formula & functional & remark & result \\
\hline
Pt$_2$Si(100) [I4/mmm] grown on TiC(100) [Fm-3m] & r2SCAN+rVV10 & - & work of separation 2.53 J/m²; shortest distance across 1.85 Å; contact potential 0.80 eV \\
W(110)/SrVO$_3$(110) (cubic perovskite structure) & r2SCAN+rVV10 & - & work of separation 2.28 J/m²; work of adhesion (at most twice the metal's surface energy) 2.28 J/m²; contact angle 115 degrees; spacing 1.39 Å \\
MgV$_2$O$_6$(201) [C2/m] grown on HfO$_2$(111) [Fm-3m] & r2SCAN+rVV10 & - & work of separation 1.04 J/m²; shortest distance across 1.97 Å; interface dipole 0.77 eV \\
CdZnTe$_2$(100) [P-4m2] [zincblende (110)] grown on ErNiSb(110) [F-43m] & r2SCAN+rVV10 & - & work of separation 1.61 J/m²; shortest distance across 2.65 Å; interface dipole 0.28 eV \\
C2/c Cu6Sn5(001) on P6/mmm TaB2(10-11) & r2SCAN+rVV10 & - & work of separation 2.10 J/m²; shortest distance across 2.06 Å; contact potential 0.00 eV \\
Al(111) on TaB(101) (CrB structure) & r2SCAN+rVV10 & - & work of separation 3.26 J/m²; work of adhesion (at most twice the metal's surface energy) 2.06 J/m²; contact angle 0 degrees; spacing 1.68 Å \\
P-3m1 Ta2C(0001) on F-43m ThNiSn(110) & r2SCAN+rVV10 & this method failed a lab check: work of separation & work of separation 3.49 J/m² \\
BaZrN$_2$(001) [P4/nmm] grown on ZnSb(010) [Pbca] & r2SCAN+rVV10 & - & work of separation 0.42 J/m²; shortest distance across 3.47 Å; interface dipole -1.98 eV \\